When MnIrO4 (space group Cmmm) is calculated with r2SCAN, the formation energy is -1.44 eV per atom.

We ran r2SCAN on Y<sub>16</sub>MnW<sub>7</sub>O<sub>48</sub> (space group P1) (remark: the magnetic order is undecided) and found that its largest atomic moment is 1.80 μB, its magnetisation is 0.01 T and its lead of parallel spins over the best other order is 0.0 meV per magnetic atom.

When the Co<sub>i</sub> defect in beta-germanium(IV) selenide is calculated with the study of a defect in DD-RSH-CAM (with r²SCAN+rVV10's lattice and size correction), the defect's donor level by DD-RSH-CAM, below the conduction-band bottom is 1.11 eV, the defect's acceptor level by DD-RSH-CAM, above the valence-band top is 2.13 eV and the defect's deepest level by DD-RSH-CAM, from the nearer band edge is 1.15 eV.

When the (10-10) surface plane of Hf<sub>5</sub>NiPb<sub>3</sub> (space group P6<sub>3</sub>/mcm) (non-spin-polarized) is calculated with r²SCAN+rVV10, the work function is 4.43 eV.

We ran r2SCAN on wolframite-type ScNbO4 (space group P2/c) and found that its depth of the self-trapped hole's level is 1.66 eV, its hole self-trapping energy is 0.57 eV and its depth of the level of a hole self-trapped on O is 1.66 eV.

We ran r2SCAN on the (112) surface plane of Sr<sub>2</sub>SnBi<sub>2</sub> (space group Immm) and found that its work function is 3.33 eV.

We ran r2SCAN on Ra<sub>4</sub>ZrO<sub>6</sub> (space group R-3c) and found that its net magnetic moment is 0.00 μB per atom.

We ran r2SCAN on the V<sub>Ga</sub><sup>0</sup> defect in Ga<sub>27</sub>As<sub>25</sub>N<sub>2</sub> (space group P1) and found that its change of the net moment by a vacancy is 0.33 μB.

When the (010) surface plane of Na<sub>3</sub>AlP<sub>2</sub> (space group Ibam) is calculated with r²SCAN+rVV10, the ionization potential is 2.76 eV.

When the V<sub>N</sub><sup>0</sup> defect in ZrNbN<sub>2</sub> (space group P6<sub>3</sub>/mmc) (in the nitrogen-rich limit) is calculated with r2SCAN, the formation energy is 1.91 eV.

When HgS<sub>2</sub> (space group Pa-3) is calculated with HSE06, the formation energy is 0.00 eV per atom.

We ran r²SCAN+rVV10 on ordered Mg<sub>0.2</sub>Hg<sub>0.8</sub>Se (space group I-4) and found that its density is 7.15 g/cm³, its energy above competing phases is 34 meV/atom and its cohesive energy is 2.29 eV/atom.

When the (11-20) surface of Zr3Co8Al (space group R3m) is calculated with r2SCAN, the surface energy is 2.37 J/m².

When the Cl<sub>i</sub> defect in ordered Zr<sub>0.75</sub>Ti<sub>0.25</sub>O<sub>2</sub> (space group I-42m) is calculated with r²SCAN, against HSE06's band edges, the defect's donor level, below the conduction-band bottom is 2.66 eV, the defect's acceptor level, above the valence-band top is 2.47 eV and the defect's deepest level, from the nearer band edge is 2.47 eV.

When the La<sub>Ca</sub> defect in SrCaMgP<sub>2</sub> (space group Cmc2<sub>1</sub>) is calculated with a hydrogen-like model (on r²SCAN's band mass) (remark: a hydrogen-like estimate), the defect's donor level, below the conduction-band bottom is 0.02 eV and the defect's deepest level, from the nearer band edge is 0.02 eV.

As measured, NiS2 (Pa-3) has a density of 4.45 g/cm³ (pycnometry). When pyrite-type nickel disulphide (space group Pa-3) is calculated with r2SCAN, the density is 4.42 g/cm³, the energy above competing phases is -52 meV/atom and the cohesive energy is 3.95 eV/atom.

We ran HSE06, as a correction to r²SCAN+rVV10 on the (110) surface plane of ordered Cd<sub>0.25</sub>Zn<sub>0.75</sub>Te (space group P-43m) and found that its ionisation energy by HSE06 at the most stable face is 5.64 eV and its electron affinity by HSE06 is 3.48 eV.

We ran r²SCAN+rVV10 on interstitial H in Mg4CdTe5 (space group P3m1) and found that its binding energy of one added H atom is -1.88 eV, its volume that one added H atom takes up is 0.6 Å³ and its change of the cell's net moment with one H atom added is 1 μB.

We ran r2SCAN on the (100) surface plane of TaVO<sub>4</sub> (space group I4<sub>1</sub>md) and found that its surface energy is 0.94 J/m².

We ran r2SCAN on the (0001) surface of HfZr2Mn8Al (space group P3m1) and found that its surface energy is 1.81 J/m².

When the (11-20) surface plane of BaPt<sub>3</sub>Cu<sub>2</sub> (space group P6/mmm) is calculated with r2SCAN, the surface energy is 1.48 J/m².

When La<sub>3</sub>BiO<sub>6</sub> (space group Ia-3) is calculated with r2SCAN, the density is 6.62 g/cm³, the energy above competing phases is 51 meV/atom and the cohesive energy is 6.17 eV/atom.

When La<sub>3</sub>YO<sub>6</sub> (space group R-3) is calculated with r²SCAN+rVV10, the density is 5.76 g/cm³, the energy above competing phases is 19 meV/atom and the cohesive energy is 7.18 eV/atom.

We ran HSE06 on TiMoN2 (space group P63/mmc) and found that its density is 7.48 g/cm³ and its energy above competing phases is 237 meV/atom.